Q: What does r2SCAN+rVV10 give for the (11$\bar{2}$0) trigonal TlMnSbI$_{6}$ surface (P312, #149) (11.3 Å film) (remark: doubtful: it includes the strain energy of another functional's geometry)?
A: The surface formation energy is 0.21 J m-2.

Task: estimate the r2SCAN result for Hf substituting for Sc (14-fold site) in Sc3Rh4Zn (R-3m) (1 in 12).
Answer: a-axis lattice constant 4.462 Å, unit-cell edge length c 21.80 Å, mean distance between the dopant and its 14 nearest neighbours 2.914 Å and volumetric strain based on volume per atom 0.268 %

Q: What does r2SCAN+rVV10 give for Yb4Rh7Sb6 (Im-3m)?
A: The near-Fermi-level density of states (DOS, window half-width ≈ 0.4 eV) is 3.615 states/eV per atom.

Q: What does HSE06 give for the (100) tetragonal Ba$_{2}$CuGe$_{2}$O$_{7}$ surface (P$\bar{4}$2$_{1}$m, #113) (4.2 Å film)?
A: The magnetic moment is 0.08 μB/atom.

Task: estimate the r2SCAN+rVV10 result for the (010) monoclinic Mg$_{2}$B surface (C2/m, #12) (9.4 Å film).
Answer: WF 3.86 eV

Q: What does PBEsol give for trigonal NiAgBi$_{2}$ (P$\bar{3}$m1, #164)?
A: The near-Fermi-level density of states (DOS, window half-width ≈ 0.2 eV) is 0.409 states/eV per atom, the Fermi-surface average of v$_{F}$ is 6.926 10⁵ m/s, the Hill-averaged shear modulus G$_{H}$ is 27.89 GPa, the E$_{VRH}$ is 75.29 GPa, the elastic modulus C$_{11}$ is 121.6 GPa and the elastic modulus C$_{12}$ is 71.55 GPa.

Task: estimate the PBEsol result for orthorhombic TiNb$_{2}$Co$_{4}$Ge$_{4}$ (Imm2, #44).
Answer: near-Fermi-level density of states (DOS, window half-width ≈ 0.4 eV) 0.697 states/eV per atom and formation energy referenced to the Immm phases of Ti$_{3}$Co$_{4}$Ge$_{4}$ and Nb$_{3}$Co$_{4}$Ge$_{4}$ -6.791 meV/atom

Task: estimate the r2SCAN result for a bismuth dopant on a germanium site in trigonal La$_{3}$GeS$_{2}$ (P$\bar{3}$m1, #164) (1 in 4).
Answer: substitution energy -0.25 eV